First-principles data

Mn2CrI4Br2 in C2/m was studied in HSE, where its calculated band gap equals 2.31 eV.

Within r²SCAN+rVV10, LiGeSbTe3 in #156 is found to have a shear modulus of 22 GPa and a Young's modulus of 56 GPa.

Within r²SCAN, MgZr3 in Pm-3n is found to have a bulk modulus of 82 GPa.

Within Boltzmann equation in r²SCAN+rVV10, BeCdGe2As4 in #121 is found to have a share of the lattice thermal conductivity that is tunnelling between modes at 300 K by the Boltzmann equation in r2SCAN of 0.45 % and a mean width of the phonons, as a share of their frequency, in r2SCAN with dispersion forces at 300 K of 0.5 %.